Computed values

one-shot HSE06 on r2SCAN+rVV10 orbitals and geometries gives a free-standing (101) slab of polar orthorhombic (Pca21) Hf₀.₅Zr₀.₅O₂ with 4 cation layers (polar along c, Hf and Zr ordered in alternate layers, positive face with 3 adsorbed H₂O minus 1 H⁺, negative face with 3 adsorbed H₂O plus 1 H⁺, all per 37 Å²) (remark: not checked against measurements) a surface formation energy (mean of both faces, relative to the crystal and free H2O at 0 K) of -0.04 J/m^2, an energy with respect to the bulk monoclinic (P21/c) phase and isolated H₂O at 0 K of 45.6 meV per cation, an energy of the uncleaved crystal above the bulk monoclinic phase (space group P21/c) of 66.1 meV per cation and a cumulative H₂O adsorption energy per cell on the initially bare film (negative if energetically favoured) of -7.957 eV.

r2SCAN+rVV10 gives a free-standing (100) film of 6 cation layers cut from body-centred tetragonal (P42/mnm) AlN (indexing cell: 5.3 × 5.3 × 3.1 Å, adsorbates: none) (remark: not checked against measurements) a surface formation energy (mean of both faces) of 1.94 J/m^2, an energy difference ΔE relative to the bulk P63mc wurtzite polymorph of 400.7 meV per cation, an energy of the crystal that it was cut from relative to the bulk wurtzite (P63mc) phase of 71.5 meV per cation and an absolute vacuum-level difference between the two surfaces of 0.00 eV.

one-shot HSE06 on r2SCAN+rVV10 orbitals and geometries predicts that a free-standing (111) slab of polar orthorhombic (Pca21) ZrO₂ with 10 cation layers (P along c, 1 F⁻ adsorbed on the P+ surface and 1 F substituting for O on the P− surface per 46 Å²) (remark: not checked against measurements) has a surface formation energy (mean of both faces, relative to the crystal and free HF and H2O at 0 K) of 0.74 J/m^2, an energy measured from bulk monoclinic (P21/c) and reservoirs of free HF and H₂O at 0 K of 167.4 meV per cation, an energy of the uncleaved crystal above the bulk monoclinic phase (space group P21/c) of 62.4 meV per cation, a total-energy change from the pristine slab per charge pair introduced at the surfaces, with HF as reactant and H₂O as product (negative = exothermic) of -3.638 eV and an IP − IP_bare (each from the bulk valence band edge and averaged over both faces) of -0.14 eV.

PBEsol on r2SCAN+rVV10 geometries gives an unsupported (110) nanosheet comprising 6 cationic layers of t-HfO₂ (P42/nmc) (indices referred to a 3.6 × 3.6 × 5.2 Å cell, 1 O adsorbed as peroxide per 26 Å² surface cell on each side) (remark: not checked against measurements; it may have no barrier to the lower form; only metastable) a surface formation energy (mean of both faces, relative to the crystal and free O2 at 0 K) of 1.77 J/m^2, an energy with respect to the bulk monoclinic (P21/c) phase and isolated O₂ at 0 K of 612.8 meV per cation and an absolute vacuum-level difference between the two surfaces of 0.00 eV.

RPBE//rev-vdW-DF2 gives the (101) surface of Al₃Ta (I4/mmm, no. 139) (outer planes as cut: Al/Al/Al/Ta at depths of 0.0/0.9/1.8/2.6 Å, axes: 3.8 × 3.8 × 8.6 Å) (remark: not checked against measurements) a surface formation energy (at mid-range chemical potentials) of 1.52 J/m^2.

rev-vdW-DF2 predicts that the (111) surface of CoSi₂ (Fm-3m, no. 225) (outer planes as cut: Si/Co/Si/Si at depths of 0.0/0.8/1.5/3.1 Å) (remark: not checked against measurements) has a surface formation energy of 1.64 J/m^2.

RPBE//rev-vdW-DF2 gives the (101) surface of Mo₅Si₃ (I4/mcm, no. 140) (outer planes as cut: Mo/MoSi/Mo/Si at depths of 0.0/0.1/0.2/0.5 Å, axes: 9.7 × 9.7 × 4.9 Å) (remark: not checked against measurements) a surface formation energy (at mid-range chemical potentials) of 2.62 J/m^2.

DFT (PBEsol) gives the (5 -1 1) surface of NiAl (Pm-3m, no. 221) (unreconstructed, vicinal to Al-ended (100), third lowest-energy edge termination in PBEsol at midway chemical potentials, whose least coordinated atom is Al with 4 neighbours, with 1 more Al atom per period than the crystal and its terraces would have) (remark: not checked against measurements) a surface formation energy (chemical potentials midway between the pure elements' limits) of 2.59 J/m^2.

r2SCAN+rVV10 on rescaled PBEsol geometries predicts that the (0 1 -1 12) surface of Ru (P6₃/mmc, no. 194) (non-reconstructed, misoriented from the (0001) plane) (remark: not checked against measurements) has a surface formation energy of 3.40 J/m^2.

one-shot HSE06 on r2SCAN+rVV10 orbitals and geometries gives a freestanding (100)-oriented rutile TiO₂ (P42/mnm) film 3 cation layers thick (nothing adsorbed on either face) (remark: not checked against measurements) a surface formation energy (mean of both faces) of 0.88 J/m^2.

r2SCAN on r2SCAN+rVV10 geometries predicts that an unsupported (111) thin film of fluorite-structured CeO₂ (Fm-3m) with 5 cation layers (3 H₂O adsorbed on each surface per 51 Å² cell) (remark: the same calculation in r2SCAN+rVV10 missed its lab check) has a surface formation energy (mean of both faces, relative to the crystal and free H2O at 0 K) of 0.20 J/m^2 and an adsorption energy per H₂O relative to the bare film (negative if favorable) of -0.683 eV.

RPBE on rescaled PBEsol geometries gives the (223) surface of NiSi₂ (fluorite structure, unreconstructed, vicinal to (111), terraces terminated by a complete Si-Ni-Si trilayer, third most stable edge termination in PBEsol at mid-range chemical potentials, lowest-coordinated atom 4-fold Ni, Si deficit of 1 per period relative to bulk plus terraces) (remark: not checked against measurements) a surface formation energy (chemical potentials midway between the pure elements' limits) of 1.06 J/m^2.